First-principles data

MgCdSn8Te10 (space group P4/m) by sX-LDA -> calculated energy gap 0.00 eV
HfRhSn (space group P-62c), neutral Sn-on-Rh antisite (9-fold site), 36-atom cell by DFT-r2SCAN -> density of states within about 0.4 eV of the Fermi energy 0.440 states/eV per atom
(0 1 0) SrPS4 surface (space group P-1), 12.7 Å film by DFT-HSE06 -> calculated energy gap 3.45 eV
Zr5NO2, (110) thin film, about 10 Å thick (on the ordered crystal's own axes), with C for the outermost O by DFT-HSE06 -> density of states within about 0.2 eV of the Fermi energy 0.368 states/eV per atom
ytterbium trialuminide (space group Pm-3m) by DFT-PBEsol -> density of states within about 0.2 eV of the Fermi energy 0.669 states/eV per atom, mean Fermi velocity ⟨vF⟩ 3.679 10⁵ m/s
(11-20) Y3Sb2Se surface (space group P-3m1), 4.2 Å film by DFT-HSE06 -> density of states within about 0.2 eV of the Fermi energy 0.450 states/eV per atom
Mg2Ga2S2Se3 (space group P-3m1), two-dimensional structure, 2 layers by HSE06+D3 -> ionization potential (IP) 5.40 eV
NbCo4Au (space group F-43m), neutral Nb antisite on the Au site, 24-atom cell by DFT-HSE06 (remark: doubtful: the run may have ended in a false, metastable or unconverged electronic or spin state) -> density of states within about 0.4 eV of the Fermi energy 0.360 states/eV per atom, spin polarisation near the Fermi level -21.33 %, net μ_spin per cell 30.14 μ_B, largest local magnetic moment (spin contribution) 2.128 μ_B
B2 PdAl (space group Pm-3m), Hf substituting for Pd, 6.25% Hf by BEEF-vdW -> density of states within about 0.4 eV of the Fermi energy 0.427 states/eV per atom
K2PbZrSe4 (space group P2/m), substitutional Cl impurity at the Se site (6-fold site), 1 in 16 by DFT-r2SCAN -> lattice constant a 7.463 Å, b-axis lattice constant 4.167 Å, c 7.849 Å, mean dopant–neighbour distance over the 6 closest atoms 3.177 Å, volume change per atom 0.324 %
AgCuZnSnTe4 (space group I-4) by DFT-HSE06 (remark: doubtful) -> calculated maximum gap around the Fermi energy 0.520 eV
B8 aluminium arsenide, substitutional Si impurity at the Al site, 1 in 18 by DFT-HSE06 -> substitution energy 1.15 eV
ordered WSe0.5Te1.5, neutral Te antisite on the Se site in a sheet, 36-atom cell by DFT-HSE06 -> density of states within about 0.4 eV of the Fermi energy 0.123 states/eV per atom
ZnInF5 (space group C2/c) by DFT-HSE06 -> lattice constant a 8.754 Å, b-axis lattice constant 6.514 Å, c 7.371 Å
TiNi4Al5 (space group P4/mmm), substitutional Ag impurity at the Ni site (site 2 of 2), 1 in 16 by DFT-HSE06 (remark: doubtful: it includes the strain energy of another functional's geometry) -> substitution energy 1.79 eV
RbMnSe2 (space group I-4m2), neutral Mn vacancy, 36-atom cell by DFT-r2SCAN -> density of states within about 0.4 eV of the Fermi energy 0.469 states/eV per atom, spin polarisation near the Fermi level 97.80 %, net μ_spin per cell 29 μ_B, largest local magnetic moment (spin contribution) 4.168 μ_B